Simulation summary

Within DFT-r2SCAN, interstitial Mg (Mg<sub>i</sub>) diffusion in Ta<sub>2</sub>AlC (space group No. 194) is found to have a μ(Mg) at the transition state of 0 μB, a relaxation volume at the saddle point of 15.3 Å^3, a shortest Mg-Al interatomic distance at the saddle point of 2.40 Å and a shortest Mg-Ta interatomic distance at the saddle point of 2.80 Å.